DFT results

At the r²SCAN level, monoclinic Ga2 Ge1 Ni3 Si3(301̄) surface [Cm] (no spin) shows a surface energy σ of 1.24 J m⁻².